We ran DD-RSH-CAM on La on In's site in bixbyite In2O3 in Ia-3 (on the 24d site with 6 O neighbours at a mean 2.19 Å) (remark: this charge state isn't settled) and found that its nearest-neighbor La-O distance (charge state +2) is 2.30 angstrom and its off-center distance of the La dopant, charge state +2 is 0.17 angstrom.